Task: estimate the DFT-r2SCAN result for the (110) tetragonal YCrO$_{4}$ surface in I4$_{1}$/amd (5.0 Å slab).
Answer: surface energy σ 0.82 J m⁻²

Task: estimate the DFT-r2SCAN result for the (100) surface of CoIn2 in Fddd (5.2 Å film).
Answer: magnetization M 0.45 μB per atom

Q: What does DFT-HSE06 give for Pb replacing Ge (PbGe) in chalcopyrite MgGeP$_{2}$ (12.5% Pb substitution)?
A: The a-axis length is 5.785 Å, the c is 10.76 Å, the average bond length at the dopant site (4 nearest neighbors) is 2.570 Å and the ΔV/V (per-atom volumes) is 2.211 %.

Q: What does PET-OMat-S (machine-learned potential) give for a neutral Li vacancy defect (VLi) in tetragonal Li$_{2}$InAlSe$_{4}$ in I-42m (40-atom supercell, elemental reference states)?
A: The defect formation enthalpy ΔH$_{f}$ is 2.71 eV.

Q: What does DFT-r2SCAN give for Fe replacing Ni (FeNi) (next to 4 Mn and 8 Ni) in tetragonal MnNi$_{6}$Ga in P4/mmm (1-in-24 replacement)?
A: The a-axis length is 3.590 Å, the c is 6.959 Å, the average bond length at the dopant site (12 nearest neighbors) is 2.533 Å and the ΔV/V (per-atom volumes) is 0.789 %.

Q: What does DFT (LDA) give for orthorhombic MnSeO$_{4}$ in Cmcm?
A: The magnetization M is 0.83 μB per atom.

Q: What does DFT-PBEsol give for the (100) orthorhombic CsBi$_{2}$F$_{7}$ surface in Cmmm (7.3 Å slab)?
A: The surface energy σ is 0.25 J m⁻².

Q: What does DFT (LDA) give for In2Te5 in C2/m?
A: The hole conductivity effective mass (directional harmonic mean) is 0.560 mₑ.

Q: What does DFT-PBEsol give for Si replacing As (SiAs) in tetragonal La$_{2}$Pd$_{2}$PAsO$_{2}$ in P4mm (1-in-4 replacement)?
A: The substitution energy E$_{sub}$ is -0.02 eV.

Task: estimate the DFT-PBEsol result for a neutral Ni vacancy defect (VNi) in tetragonal Fe$_{3}$Co$_{4}$Pt$_{2}$Ni in P4mm (40 atoms/cell).
Answer: DOS within ~0.4 eV of E$_{F}$ 0.936 states/eV per atom, spin polarisation near the Fermi level -53.92 %, cell spin magnetic moment 66.59 μ_B and highest spin moment of any atom 2.841 μ_B

Q: What does DFT (LDA) give for a (100)-oriented slab of Sr$_{2}$NiO$_{3}$Cl (≈8-Å-thick layer)?
A: The DOS within ~0.2 eV of E$_{F}$ is 0.370 states/eV per atom, the spin polarisation near the Fermi level is 13.01 % and the highest spin moment of any atom is 0.705 μ_B.

Task: estimate the HSE06+D3 result for a two-dimensional (2D) nanosheet of monoclinic Hf$_{3}$Zr$_{2}$SSe$_{9}$ in Cm (1L nanosheet).
Answer: mean nearest-neighbour (NN) spacing 2.641 Å, out-of-plane distance between the outermost atoms 3.207 Å, a-axis length 3.749 Å and unit-cell edge length b 32.42 Å